Compound, Symmetry, Case, experiment, Method, Computed bandgap [eV]
Cu2InGaO4, P2/m, -1% uniaxial strain along [100], -, B3LYP, 2.61
MgCu3, Cmmm, using the MgAg3 cell parameters, -, PBE, 0.00
tetragonal BiOCl, P4/nmm, "ε = +2% along [001], all other strain components zero", "unstrained BiOCl (P4/nmm): band gap 3.46 eV (298 K, indirect, optical absorption)", HSE06@PBE, 3.60
ordered AlSb0.75P0.25, Amm2, ordered variant in Imm2, -, HSE06@PBE, 0.96
zinc-blende SiGe, F-43m, -, "Si0.5Ge0.5 (alloy, amorphous): optical gap 1.45 eV (film, hydrogenated a-Si,Ge:H, about 50 at.% Ge, glow discharge, Tauc plot)", GFN1-xTB (tight binding), 0.34
CoPtNi2Si4, P21/m, +1.6% isotropic strain within the (001) plane, -, PBE, 0.00
Fe2Pt3Co3, P-4m2, -, -, PBE, 0.00
YH2Cl, P6/mmm, -, -, PBE0, 1.86